| crystal | case | functional | remark | result |
|---|---|---|---|---|
| a-GaZnO (Ga:Zn = 2:1) | Ga atom (bonded to 5 O; to 4 O without the defect; 3.13 Å from the defect) at an O vacancy (charge +2; the missing O was bonded to 2 Ga and 1 Zn; nearest metals Ga at 2.3 Å, Zn at 2.3 Å, Ga at 2.4 Å, Ga at 3.1 Å and Ga at 3.4 Å) | HSE06 on r2SCAN geometries | such values missed their lab check; a learned potential made the glass | nuclear quadrupole coupling constant C_Q of ⁷¹Ga -16.1 MHz |
| a-InGaO (In:Ga = 1:5) | Ga atom (bonded to 4 O and 1 H; to 4 O without the defect; 1.79 Å from the defect) at an O vacancy holding one H (charge -1; as H on metal; the missing O was bonded to 3 Ga; nearest metals Ga at 1.8 Å, Ga at 1.8 Å, Ga at 2.6 Å, Ga at 3.4 Å and Ga at 3.5 Å) | r2SCAN | such values missed their lab check; a learned potential made the glass; metals trap two of the electrons, and in HSE06 such forms are almost never as stable as charge +1; includes a lasting rearrangement of the glass | nuclear quadrupole coupling constant C_Q of ⁷¹Ga 23.1 MHz; EFG asymmetry parameter η 0.72 |
| a-GaZnO (Ga:Zn = 5:1) | Ga atom (bonded to 4 O at 1.82 to 1.88 Å), undefected host, quenched structure no. 7 | r2SCAN with semicore states | such values missed their lab check; a learned potential made the glass | nuclear quadrupole coupling constant C_Q of ⁷¹Ga 16.0 MHz |
| a-InGaZnO (In:Ga:Zn = 1:4:1) | Ga atom (bonded to 4 O and 1 H; to 5 O without the defect; 1.82 Å from the defect) at an O vacancy holding two H (charge +2; as one H on metal and a hydroxyl; the missing O was bonded to 3 Ga and 1 Zn; nearest metals Ga at 1.8 Å, Ga at 2.0 Å, Ga at 2.4 Å, Zn at 2.7 Å and Ga at 3.5 Å) | r2SCAN | such values missed their lab check; a learned potential made the glass | nuclear quadrupole coupling constant C_Q of ⁷¹Ga 8.2 MHz; EFG asymmetry parameter η 0.34 |
| Ga2O3 in the amorphous state | Ga atom (bonded to 4 O; 2.39 Å from the defect) at an O vacancy holding two H (charge +2; as one H on metal and a hydroxyl; the missing O was bonded to 3 Ga; nearest metals Ga at 1.7 Å, Ga at 2.1 Å, Ga at 2.9 Å, Ga at 3.3 Å and Ga at 3.4 Å) | r2SCAN | such values missed their lab check; a learned potential made the glass | nuclear quadrupole coupling constant C_Q of ⁷¹Ga 32.1 MHz; EFG asymmetry parameter η 0.11 |
| a-InGaO (In:Ga = 1:2) | Ga atom (bonded to 4 O at 1.80 to 1.94 Å) (the higher in coupling of 2 such), undefected host, quenched structure no. 3 | LAK on r2SCAN geometries | such values missed their lab check; a learned potential made the glass | nuclear quadrupole coupling constant C_Q of ⁷¹Ga 22.5 MHz |
| non-crystalline InGaZnO4 formed by cooling at 270 kelvin per picosecond | Ga atom (bonded to 4 O; 3.14 Å from the defect) at an O vacancy (charge +2; the missing O was bonded to 1 In and 2 Ga; nearest metals Ga at 2.0 Å, In at 2.1 Å, In at 2.8 Å, Ga at 3.0 Å and Ga at 3.1 Å) | r2SCAN | such values missed their lab check; a learned potential made the glass | nuclear quadrupole coupling constant C_Q of ⁷¹Ga 23.0 MHz; EFG asymmetry parameter η 0.44 |
| a-InGaZnO (In:Ga:Zn = 2:3:1) | Ga atom (bonded to 4 O; 3.00 Å from the defect) at an O vacancy holding one H (charge +1; as H on metal; the missing O was bonded to 1 In, 2 Ga and 1 Zn; nearest metals Ga at 1.8 Å, Zn at 2.2 Å, In at 2.4 Å, Ga at 3.1 Å and Zn at 3.5 Å) | HSE06 on r2SCAN geometries | such values missed their lab check; a learned potential made the glass; includes a lasting rearrangement of the glass; the sign means little, as η is near 1 | nuclear quadrupole coupling constant C_Q of ⁷¹Ga -22.1 MHz |
| amorphous Ga-Zn oxide (Ga:Zn = 1:1) | Ga atom (bonded to 4 O; to 5 O without the defect; 3.49 Å from the defect) at interstitial H (charge -1; as H on metal; nearest metals Zn at 1.6 Å, Zn at 1.7 Å, Ga at 3.2 Å, Ga at 3.2 Å and Ga at 3.5 Å) | r2SCAN | such values missed their lab check; a learned potential made the glass; usually not the lowest form at this charge; includes a lasting rearrangement of the glass | nuclear quadrupole coupling constant C_Q of ⁷¹Ga 11.8 MHz; EFG asymmetry parameter η 0.58 |
| amorphous In-Ga oxide (In:Ga = 1:1) | Ga atom (bonded to 4 O; 2.39 Å from the defect) at an O vacancy with one H 3.7 Å away (charge -1; as H on metal; the missing O was bonded to 1 In and 2 Ga; the metals nearest to the vacant site are In at 1.5 Å, In at 2.0 Å, In at 2.4 Å, In at 3.3 Å and Ga at 3.3 Å) | r2SCAN | such values missed their lab check; a learned potential made the glass; it may ionize in a larger cell; metals trap two of the electrons, and in HSE06 such forms are almost never as stable as charge +1 | nuclear quadrupole coupling constant C_Q of ⁷¹Ga -11.6 MHz; EFG asymmetry parameter η 0.45 |
| a-GaZnO (Ga:Zn = 1:2) | Ga atom (bonded to 5 O; 3.63 Å from the defect) at an O vacancy holding one H (charge +1; as H on metal; the missing O was bonded to 1 Ga and 2 Zn; nearest metals Ga at 1.7 Å, Zn at 1.9 Å, Zn at 3.3 Å, Zn at 3.3 Å and Ga at 3.3 Å) | HSE06 on r2SCAN geometries | such values missed their lab check; a learned potential made the glass | nuclear quadrupole coupling constant C_Q of ⁷¹Ga -11.6 MHz |
| amorphous In-Ga oxide (In:Ga = 2:1) | Ga atom (bonded to 5 O at 1.86 to 2.06 Å), defect-free, quenched sample 3 | LAK on r2SCAN geometries | such values missed their lab check; a learned potential made the glass | nuclear quadrupole coupling constant C_Q of ⁷¹Ga 25.9 MHz |
| a-InGaZnO (In:Ga:Zn = 1:3:2) | Ga atom (bonded to 4 O; to 5 O without the defect; 2.43 Å from the defect) at an O vacancy (charge +2; the missing O was bonded to 1 In, 2 Ga and 1 Zn; nearest metals In at 2.0 Å, Ga at 2.3 Å, Zn at 2.4 Å, Ga at 2.4 Å and In at 2.7 Å) | LAK on r2SCAN geometries | such values missed their lab check; a learned potential made the glass; includes a lasting rearrangement of the glass | nuclear quadrupole coupling constant C_Q of ⁷¹Ga 19.3 MHz |
| a-InGaZnO (In:Ga:Zn = 3:2:1) | Ga atom (bonded to 4 O; 3.24 Å from the defect) at an O vacancy (charge 0; the missing O was bonded to 1 In, 1 Ga and 1 Zn; nearest metals Zn at 1.6 Å, Ga at 1.6 Å, In at 2.2 Å, Ga at 3.2 Å and Ga at 3.7 Å) | r2SCAN | such values missed their lab check; a learned potential made the glass; the sign means little, as η is near 1 | nuclear quadrupole coupling constant C_Q of ⁷¹Ga 20.0 MHz; EFG asymmetry parameter η 0.91 |